Simulation summary

GGA-PBEsol predicts that monoclinic ordered Zr₀.₅Ti₀.₅Se₂ [P2/m] (+0.75% biaxial strain in the (100) plane) has a density of states within about 0.2 eV of the Fermi level of 0.157 states/eV per atom.
PW91 gives MnTaC2 [Amm2] (on the lattice of MnVC2) a density of states within about 0.2 eV of the Fermi level of 0.478 states/eV per atom, a mean Fermi velocity of 3.929 10⁵ m/s, a spin polarisation near the Fermi level of -25.52 % and a largest spin moment on one atom of 0.529 μB.
SCAN predicts that CsCl-type argentous fluoride (+1% biaxial strain in the (001) plane) (remark: doubtful) has a density of states within about 0.2 eV of the Fermi level of 0.056 states/eV per atom.
r²SCAN gives Th2SbN2 [I4/mmm] (-2% biaxial strain in the (001) plane) a density of states within about 0.2 eV of the Fermi level of 0.173 states/eV per atom, an energy relative to the unstrained cell of 11.48 meV/atom and a mean in-plane stress, positive in tension of -4.114 GPa.
GGA-PBE predicts that orthorhombic BaSrNiO₃ [Imm2] (remark: doubtful) has a density of states within about 0.2 eV of the Fermi level of 0.300 states/eV per atom and a spin polarisation near the Fermi level of -22.17 %.
r2SCAN+rVV10 predicts that rhombohedral ordered In₀.₅Ga₂.₅P₂ [R3m] has a density of states within about 0.2 eV of the Fermi level of 0.060 states/eV per atom.
GGA-PBEsol gives orthorhombic Cr₃GaB₄ [Pmmm] (+2.4% biaxial strain in the (001) plane) a density of states within about 0.2 eV of the Fermi level of 0.585 states/eV per atom, an energy relative to the unstrained cell of 15.27 meV/atom and a mean in-plane stress, positive in tension of 11.91 GPa.
GGA-PBEsol gives MnFePd3Ni3 [P-4m2] (+1% uniaxial strain along [110]) a density of states within about 0.2 eV of the Fermi level of 0.687 states/eV per atom, a spin polarisation near the Fermi level of -53.73 % and a largest spin moment on one atom of 3.544 μB.
GGA-PBEsol gives cubic Nb₄CN₃ [Pm3̄m] a density of states within about 0.2 eV of the Fermi level of 0.499 states/eV per atom.
GGA-PBEsol predicts that hexagonal SrPtSb [P6̄m2] (on the lattice of BaPtSb) (remark: doubtful: the k-mesh, or the interpolation on it, may be too coarse) has a density of states within about 0.2 eV of the Fermi level of 0.533 states/eV per atom and a mean Fermi velocity of 5.577 10⁵ m/s.
optB88-vdW gives orthorhombic Pt₂TaSi [Pmc2₁] a density of states within about 0.2 eV of the Fermi level of 0.500 states/eV per atom.
rSCAN predicts that Ti3SeS2 [P-6m2] (+1% uniaxial strain along [0001], other dimensions held) (remark: doubtful) has a density of states within about 0.2 eV of the Fermi level of 0.185 states/eV per atom.